First-principles data

V<sub>5</sub>W<sub>2</sub>Cr intermetallic (space group I4/mmm) was studied in DFT (r2SCAN), where its electrons per atom (filled shells, V 3d) equals 3.9, its band centre from the Fermi level (filled shells, V 3d) equals -1.49 eV, its electrons per atom (filled shells, W 5d) equals 5.1, its band centre from the Fermi level (filled shells, W 5d) equals -2.24 eV, its electrons per atom (filled shells, Cr 3d) equals 5.1 and its band centre from the Fermi level (filled shells, Cr 3d) equals -1.61 eV. Within DFT (r2SCAN), Mg6Pd2Au (space group P-3m1) is found to have an electrons per atom (filled shells, Pd 4d) of 9.7, a band centre from the Fermi level (filled shells, Pd 4d) of -3.07 eV, an electrons per atom (filled shells, Au 5d) of 9.8 and a band centre from the Fermi level (filled shells, Au 5d) of -5.22 eV. Within DFT (r2SCAN), Ba2Zn4Ga3Al (space group P-4m2) is found to have an electrons per atom (filled shells, Ga 4p) of 3.1, a band centre from the Fermi level (filled shells, Ga 4p) of -2.11 eV, an electrons per atom (filled shells, Al 3p) of 2.7 and a band centre from the Fermi level (filled shells, Al 3p) of -2.53 eV. Within DFT (r2SCAN), Ti<sub>8</sub>Nb<sub>6</sub>Al intermetallic (space group R-3) is found to have an electrons per atom (filled shells, Ti 3d) of 2.9, a band centre from the Fermi level (filled shells, Ti 3d) of -1.23 eV, an electrons per atom (filled shells, Nb 4d) of 4.4, a band centre from the Fermi level (filled shells, Nb 4d) of -1.71 eV, an electrons per atom (filled shells, Al 3p) of 2.5 and a band centre from the Fermi level (filled shells, Al 3p) of -2.42 eV. Within DFT (r2SCAN), inverse perovskite Nd3InN is found to have an electrons per atom (filled shells, Nd 5d) of 1.9, a band centre from the Fermi level (filled shells, Nd 5d) of -1.91 eV, an electrons per atom (filled shells, In 5s) of 1.2, a band centre from the Fermi level (filled shells, In 5s) of -5.43 eV, an electrons per atom (filled shells, In 5p) of 2.4 and a band centre from the Fermi level (filled shells, In 5p) of -1.39 eV. Ba<sub>2</sub>CN<sub>2</sub>BrCl (space group Cm) was studied in r2SCAN+rVV10, where its electrons per atom (filled shells, Ba 5p) equals 6.0, its band centre from the valence band top (filled shells, Ba 5p) equals -11.36 eV, its electrons per atom (filled shells, C 2p) equals 2.0, its band centre from the valence band top (filled shells, C 2p) equals -4.06 eV, its electrons per atom (filled shells, N 2p) equals 4.2 and its band centre from the valence band top (filled shells, N 2p) equals -2.30 eV. Within r2SCAN+rVV10, the potassium silver zinc bromide KAgZnBr<sub>4</sub> (space group P2<sub>1</sub>/m) is found to have an electrons per atom (filled shells, Br 4p) of 5.6 and a band centre from the valence band top (filled shells, Br 4p) of -1.96 eV. Within r2SCAN+rVV10, C12H9GdN2O8 (space group Cc) is found to have an electrons per atom (filled shells, N 2p) of 3.5, a band centre from the valence band top (filled shells, N 2p) of -4.44 eV, an electrons per atom (filled shells, H 1s) of 0.5, a band centre from the valence band top (filled shells, H 1s) of -6.75 eV, an electrons per atom (filled shells, Gd 5d) of 1.2 and a band centre from the valence band top (filled shells, Gd 5d) of -4.19 eV. Within DFT (r2SCAN), ZrTi<sub>2</sub>Cu intermetallic (space group Immm) is found to have an electrons per atom (filled shells, Zr 4d) of 3.3, a band centre from the Fermi level (filled shells, Zr 4d) of -1.73 eV, an electrons per atom (filled shells, Ti 3d) of 2.9, a band centre from the Fermi level (filled shells, Ti 3d) of -1.20 eV, an electrons per atom (filled shells, Cu 3d) of 9.6 and a band centre from the Fermi level (filled shells, Cu 3d) of -3.51 eV. Ag<sub>2</sub>Au<sub>8</sub>Zn<sub>3</sub> intermetallic (space group Cmmm) was studied in DFT (r2SCAN), where its electrons per atom (filled shells, Ag 4d) equals 9.9, its band centre from the Fermi level (filled shells, Ag 4d) equals -4.50 eV, its electrons per atom (filled shells, Au 5d) equals 9.8, its band centre from the Fermi level (filled shells, Au 5d) equals -4.52 eV, its electrons per atom (filled shells, Zn 3d) equals 10 and its band centre from the Fermi level (filled shells, Zn 3d) equals -7.81 eV. Within r2SCAN+rVV10, Ba6Pt2PI3 (space group C2/m) is found to have an electrons per atom (filled shells, Ba 5p) of 6.0, a band centre from the Fermi level (filled shells, Ba 5p) of -14.41 eV, an electrons per atom (filled shells, Pt 5d) of 9.5, a band centre from the Fermi level (filled shells, Pt 5d) of -3.17 eV, an electrons per atom (filled shells, P 3p) of 5.0 and a band centre from the Fermi level (filled shells, P 3p) of -2.05 eV. Rb3Pm3PaS8 (space group R-3m) was studied in r2SCAN+rVV10, where its electrons per atom (filled shells, S 3p) equals 4.8 and its band centre from the valence band top (filled shells, S 3p) equals -3.43 eV. Sc6RhAl3 (space group P21/m) was studied in DFT (r2SCAN), where its electrons per atom (filled shells, Sc 3d) equals 1.9, its band centre from the Fermi level (filled shells, Sc 3d) equals -1.61 eV, its electrons per atom (filled shells, Rh 4d) equals 8.4, its band centre from the Fermi level (filled shells, Rh 4d) equals -2.94 eV, its electrons per atom (filled shells, Al 3p) equals 2.6 and its band centre from the Fermi level (filled shells, Al 3p) equals -2.32 eV. Within DFT (r2SCAN), Hf5Mn4Zn (space group P4/mmm) is found to have an electrons per atom (filled shells, Hf 5d) of 3.3, a band centre from the Fermi level (filled shells, Hf 5d) of -2.02 eV, an electrons per atom (filled shells, Mn 3d) of 5.8, a band centre from the Fermi level (filled shells, Mn 3d) of -1.90 eV, an electrons per atom (filled shells, Zn 3d) of 9.9 and a band centre from the Fermi level (filled shells, Zn 3d) of -7.29 eV. Al4IrNi2Ru (space group No. 166) was studied in DFT (r2SCAN), where its electrons per atom (filled shells, Al 3p) equals 2.2 and its band centre from the Fermi level (filled shells, Al 3p) equals -4.86 eV. the calcium palladium germanide Ca<sub>2</sub>Pd<sub>6</sub>Ge (space group C2/m) was studied in DFT (r2SCAN), where its electrons per atom (filled shells, Pd 4d) equals 9.5, its band centre from the Fermi level (filled shells, Pd 4d) equals -2.84 eV, its electrons per atom (filled shells, Ge 4s) equals 1.5, its band centre from the Fermi level (filled shells, Ge 4s) equals -9.40 eV, its electrons per atom (filled shells, Ge 4p) equals 2.8 and its band centre from the Fermi level (filled shells, Ge 4p) equals -4.05 eV. Within DFT (r2SCAN), the calcium beryllium osmium oxide CaBeOsO<sub>5</sub> (space group C2/c) is found to have an electrons per atom (filled shells, Os 5d) of 5.1, a band centre from the Fermi level (filled shells, Os 5d) of -5.54 eV, an electrons per atom (filled shells, O 2p) of 5.0 and a band centre from the Fermi level (filled shells, O 2p) of -4.02 eV. Within DFT (r2SCAN), the barium rhodium tin antimonide BaRh<sub>2</sub>SnSb (space group P4/nmm) is found to have an electrons per atom (filled shells, Ba 5p) of 6.0, a band centre from the Fermi level (filled shells, Ba 5p) of -13.29 eV, an electrons per atom (filled shells, Rh 4d) of 8.6, a band centre from the Fermi level (filled shells, Rh 4d) of -2.32 eV, an electrons per atom (filled shells, Sn 5s) of 1.5 and a band centre from the Fermi level (filled shells, Sn 5s) of -7.52 eV. Within DFT (r2SCAN), TiAgAu4 (space group Pmmm) is found to have an electrons per atom (filled shells, Ti 3d) of 2.9, a band centre from the Fermi level (filled shells, Ti 3d) of -2.09 eV, an electrons per atom (filled shells, Ag 4d) of 9.9, a band centre from the Fermi level (filled shells, Ag 4d) of -4.51 eV, an electrons per atom (filled shells, Au 5d) of 9.7 and a band centre from the Fermi level (filled shells, Au 5d) of -4.68 eV. La<sub>2</sub>TiAu<sub>3</sub>Al<sub>4</sub> intermetallic (space group P-4m2) was studied in DFT (r2SCAN), where its electrons per atom (filled shells, Au 5d) equals 9.5, its band centre from the Fermi level (filled shells, Au 5d) equals -5.35 eV, its electrons per atom (filled shells, Al 3p) equals 2.4 and its band centre from the Fermi level (filled shells, Al 3p) equals -2.59 eV. ZrCo<sub>5</sub>Ga<sub>7</sub> intermetallic (space group Imm2) was studied in DFT (r2SCAN), where its electrons per atom (filled shells, Ga 4p) equals 2.3 and its band centre from the Fermi level (filled shells, Ga 4p) equals -4.28 eV. Within r2SCAN+U, the lithium calcium molybdenum fluoride LiCaMoF<sub>6</sub> (space group P4<sub>2</sub>nm) is found to have an electrons per atom (filled shells, Mo 4d) of 3.8, a band centre from the valence band top (filled shells, Mo 4d) of -2.37 eV, an electrons per atom (filled shells, F 2p) of 5.7 and a band centre from the valence band top (filled shells, F 2p) of -4.19 eV. the francium thallium bromide Fr<sub>5</sub>TlBr<sub>6</sub> (space group C2/m) was studied in r2SCAN+rVV10, where its electrons per atom (filled shells, Tl 6s) equals 2.0, its band centre from the valence band top (filled shells, Tl 6s) equals -3.21 eV, its electrons per atom (filled shells, Tl 6p) equals 0.8, its electrons per atom (filled shells, Br 4p) equals 5.7 and its band centre from the valence band top (filled shells, Br 4p) equals -0.84 eV. the potassium thallium fluoride K<sub>2</sub>TlF<sub>5</sub> (space group Pnma) was studied in DFT (r2SCAN), where its electrons per atom (filled shells, K 3p) equals 6.0, its band centre from the valence band top (filled shells, K 3p) equals -9.17 eV, its electrons per atom (filled shells, Tl 6s) equals 0.7, its band centre from the valence band top (filled shells, Tl 6s) equals -4.07 eV, its electrons per atom (filled shells, Tl 6p) equals 0.5 and its band centre from the valence band top (filled shells, Tl 6p) equals -2.02 eV. Within DFT (r2SCAN), Y<sub>3</sub>Tl<sub>5</sub> intermetallic (space group Cmcm) is found to have an electrons per atom (filled shells, Y 4d) of 2.0, a band centre from the Fermi level (filled shells, Y 4d) of -2.02 eV, an electrons per atom (filled shells, Tl 6s) of 1.3, a band centre from the Fermi level (filled shells, Tl 6s) of -6.72 eV, an electrons per atom (filled shells, Tl 6p) of 2.0 and a band centre from the Fermi level (filled shells, Tl 6p) of -2.53 eV. Pd12Ag3Ge (space group P4/mmm) was studied in DFT (r2SCAN), where its electrons per atom (filled shells, Ge 4p) equals 2.5 and its band centre from the Fermi level (filled shells, Ge 4p) equals -4.48 eV. Sr<sub>2</sub>Ga<sub>2</sub>Al<sub>3</sub> intermetallic (space group C2/m) was studied in DFT (r2SCAN), where its electrons per atom (filled shells, Ga 4s) equals 1.3, its band centre from the Fermi level (filled shells, Ga 4s) equals -5.93 eV, its electrons per atom (filled shells, Ga 4p) equals 2.6, its band centre from the Fermi level (filled shells, Ga 4p) equals -2.12 eV, its electrons per atom (filled shells, Al 3p) equals 2.4 and its band centre from the Fermi level (filled shells, Al 3p) equals -2.75 eV. Within DFT (r2SCAN), La<sub>3</sub>RhSn<sub>5</sub> intermetallic (space group P-62m) is found to have an electrons per atom (filled shells, Sn 5s) of 1.4, a band centre from the Fermi level (filled shells, Sn 5s) of -7.39 eV, an electrons per atom (filled shells, Sn 5p) of 2.6 and a band centre from the Fermi level (filled shells, Sn 5p) of -2.73 eV. Na<sub>2</sub>TiO<sub>6</sub>H<sub>6</sub> (space group R-3) was studied in r2SCAN+rVV10, where its electrons per atom (filled shells, Ti 3d) equals 1.9, its band centre from the valence band top (filled shells, Ti 3d) equals -2.92 eV, its electrons per atom (filled shells, O 2p) equals 5.0, its band centre from the valence band top (filled shells, O 2p) equals -2.19 eV, its electrons per atom (filled shells, H 1s) equals 0.3 and its band centre from the valence band top (filled shells, H 1s) equals -5.03 eV. Within DFT (r2SCAN), the scandium molybdenum germanide Sc<sub>2</sub>Mo<sub>3</sub>Ge<sub>4</sub> (space group Pnma) is found to have an electrons per atom (filled shells, Sc 3d) of 1.9, a band centre from the Fermi level (filled shells, Sc 3d) of -2.48 eV, an electrons per atom (filled shells, Mo 4d) of 5.5, a band centre from the Fermi level (filled shells, Mo 4d) of -2.67 eV, an electrons per atom (filled shells, Ge 4s) of 1.3 and a band centre from the Fermi level (filled shells, Ge 4s) of -9.68 eV. the tantalum ruthenium telluride Ta<sub>2</sub>RuTe<sub>4</sub> (space group P-1) was studied in r2SCAN+rVV10, where its electrons per atom (filled shells, Ru 4d) equals 7.4, its band centre from the Fermi level (filled shells, Ru 4d) equals -2.56 eV, its electrons per atom (filled shells, Ta 5d) equals 4.1, its band centre from the Fermi level (filled shells, Ta 5d) equals -2.48 eV, its electrons per atom (filled shells, Te 5s) equals 1.8 and its band centre from the Fermi level (filled shells, Te 5s) equals -11.48 eV. TlGeI<sub>3</sub> (space group Pnma) was studied in r2SCAN+rVV10, where its electrons per atom (filled shells, Tl 6s) equals 2.0, its band centre from the valence band top (filled shells, Tl 6s) equals -4.47 eV, its electrons per atom (filled shells, Tl 6p) equals 0.9, its electrons per atom (filled shells, Ge 4s) equals 2.0, its band centre from the valence band top (filled shells, Ge 4s) equals -6.52 eV and its electrons per atom (filled shells, Ge 4p) equals 1.9.